First-principles data

According to transition-state theory on r2SCAN+rVV10, HfCl4 adsorbed on clean ruthenium (10-10) surface (supercell area 0.92 nm², p_gas = 10 Pa) (remark: r2SCAN+rVV10's magnetism here may be an artefact) has a log10 of the equilibrium fractional coverage by the intact molecule, ignoring reactions (250 °C) of 0.0.